Calculated properties

The (111) surface of ZnSeO4·H2O (space group C2/c) (ending in O over O) was studied in r2SCAN meta-GGA, where its displacement of surface oxygen atoms away from the middle of the slab equals 0.05 Å. Within r2SCAN+rVV10, Cd2SeS(11-20) (space group P3m1) (top layer Cd2SeS, then Cd2SeS) is found to have a displacement of surface selenium atoms away from the middle of the slab of 0.34 Å and a displacement of surface sulfur atoms away from the middle of the slab of -0.01 Å. Within r2SCAN+rVV10, the (11-20) surface of wurtzite MgSe (space group P63mc) (ending in MgSe over MgSe) is found to have a displacement of surface magnesium atoms away from the middle of the slab of -0.41 Å and a displacement of surface selenium atoms away from the middle of the slab of 0.15 Å. Within r2SCAN meta-GGA, the (100) surface of SrB6 (space group Pm-3m) (ending in half a plane of Sr over B) is found to have a displacement of surface strontium atoms away from the middle of the slab of -0.22 Å. NiSeO4(0 0 1) (space group Cmcm) (top layer half a plane of Ni, then O) was studied in r2SCAN+U, where its displacement of surface nickel atoms away from the middle of the slab equals -0.40 Å. BaInP(1 0 1) (space group Pnma) (top layer BaP, then Ba) was studied in r2SCAN+rVV10, where its displacement of surface barium atoms away from the middle of the slab equals -0.10 Å and its displacement of surface phosphorus atoms away from the middle of the slab equals -0.05 Å. Within r2SCAN meta-GGA, Mg2Rh(1 0 3) (space group I4/mmm) (top layer Mg, then Rh) is found to have a displacement of surface magnesium atoms away from the middle of the slab of 0.33 Å. Within r2SCAN meta-GGA, lanarkite-type Pb2MoO5(1 1 -1) (top layer Pb, then O) is found to have a displacement of surface lead atoms away from the middle of the slab of 0.10 Å. Within r2SCAN+rVV10, SbTe2Se6(4 0 -1) (space group C2/m) (top layer Se, then Te, Se, Se and Sb) is found to have a displacement of surface selenium atoms away from the middle of the slab of -0.12 Å. The (110) surface of MnIr5Al4 (space group P4/mmm) (ending in MnIr5Al4 over MnIr5Al4) was studied in r2SCAN meta-GGA, where its displacement of surface manganese atoms away from the middle of the slab equals 0.15 Å, its displacement of surface aluminum atoms away from the middle of the slab equals 0.09 Å and its displacement of surface iridium atoms away from the middle of the slab equals -0.12 Å. The (010) surface of CsHg (space group P-1) (ending in Hg over Cs) was studied in r2SCAN meta-GGA, where its displacement of surface mercury atoms away from the middle of the slab equals -0.35 Å. Cu2SiSe2S(1 1 0) (space group Cmc2_1) (top layer SiSeS, then Cu) was studied in r2SCAN meta-GGA, where its displacement of surface silicon atoms away from the middle of the slab equals -0.73 Å, its displacement of surface selenium atoms away from the middle of the slab equals 0.21 Å and its displacement of surface sulfur atoms away from the middle of the slab equals 0.05 Å. Within r2SCAN meta-GGA, the (103) surface of Ba2ZnF6 (space group I4/mmm) (ending in half a plane of F over F and F) is found to have a displacement of surface fluorine atoms away from the middle of the slab of -0.39 Å. Within r2SCAN meta-GGA, SrMnRuAs2(0 0 1) (space group I-4m2) (top layer half a plane of Sr, then As) is found to have a displacement of surface strontium atoms away from the middle of the slab of -0.42 Å. Within r2SCAN meta-GGA, the (112) surface of Pd5AuGe (space group P4/mmm) (ending in 2 Pd over PdAuGe) is found to have a displacement of surface palladium atoms away from the middle of the slab of -0.06 Å. Nb4CoP(0 0 1) (space group P4/mcc) (top layer half a plane of CoP, then 4 Nb) was studied in r2SCAN meta-GGA, where its displacement of surface cobalt atoms away from the middle of the slab equals -0.11 Å and its displacement of surface phosphorus atoms away from the middle of the slab equals -0.14 Å. Within r2SCAN meta-GGA, Y3CuO6(1 1 0) (space group P-1) (top layer O, then O and Y) is found to have a displacement of surface oxygen atoms away from the middle of the slab of -0.36 Å. NbPd3Zn2(1 0 3) (space group P4/mmm) (top layer NbPd3Zn2, then NbPd3Zn2) was studied in r2SCAN meta-GGA, where its displacement of surface niobium atoms away from the middle of the slab equals -0.34 Å. La4MnSe7(0 1 0) (space group Cm) (top layer La4MnSe7, then La4MnSe7) was studied in r2SCAN+rVV10, where its displacement of surface manganese atoms away from the middle of the slab equals -0.69 Å. Within r2SCAN meta-GGA, Hf5Al3N(10-11) (space group P6_3/mcm) (top layer half a plane of HfAl, then HfAl and Hf) is found to have a displacement of surface hafnium atoms away from the middle of the slab of -0.38 Å and a displacement of surface aluminum atoms away from the middle of the slab of -0.12 Å. tetragonal Al2S3(1 1 0) (top layer half a plane of Al3S6, then Al) was studied in r2SCAN meta-GGA, where its displacement of surface aluminum atoms away from the middle of the slab equals -0.33 Å. The (20-1) surface of YCuZn (space group C2/m) (ending in Y over Zn) was studied in r2SCAN meta-GGA, where its displacement of surface yttrium atoms away from the middle of the slab equals -0.08 Å. Within r2SCAN+rVV10, trigonal FeGa2S4(0001) (top layer S, then Ga) is found to have a displacement of surface sulfur atoms away from the middle of the slab of 0.00 Å. Within r2SCAN meta-GGA, the (110) surface of NbIr3 (space group Pm-3m) (ending in half a plane of Ir over NbIr) is found to have a displacement of surface iridium atoms away from the middle of the slab of -0.17 Å. MnSn5Se6(0 0 1) (space group C2/m) (top layer half a plane of Sn, then Se) was studied in r2SCAN+rVV10, where its displacement of surface tin atoms away from the middle of the slab equals -0.29 Å. U3Ni4Si4(0 1 1) (space group Immm) (top layer half a plane of U, then Ni and Si) was studied in r2SCAN meta-GGA, where its displacement of surface uranium atoms away from the middle of the slab equals -0.18 Å. SnO2(1 1 0) (space group Pbcn) (top layer O, then Sn, O and O) was studied in r2SCAN meta-GGA, where its displacement of surface oxygen atoms away from the middle of the slab equals 0.03 Å. Within r2SCAN+rVV10, SO3(1 0 0) (space group P2_1/c) (top layer 2 O, then S) is found to have a displacement of surface oxygen atoms away from the middle of the slab of 0.03 Å. Within r2SCAN meta-GGA, CrB-type SrSi(0 0 1) (top layer SrSi, then SrSi) is found to have a displacement of surface strontium atoms away from the middle of the slab of 0.28 Å and a displacement of surface silicon atoms away from the middle of the slab of -0.03 Å. Within r2SCAN meta-GGA, Li2BaSi(0 1 1) (space group Pmmn) (top layer LiBa, then Si) is found to have a displacement of surface barium atoms away from the middle of the slab of -0.13 Å and a displacement of surface lithium atoms away from the middle of the slab of -0.14 Å. The (10-10) surface of CaHgPb (space group P63/mmc) (ending in half a plane of Ca over HgPb) was studied in r2SCAN meta-GGA, where its displacement of surface calcium atoms away from the middle of the slab equals -0.60 Å. CaYAuTe3(1 0 -1) (space group P2_1/m) (top layer Ca, then Te) was studied in r2SCAN+rVV10, where its displacement of surface calcium atoms away from the middle of the slab equals -0.67 Å.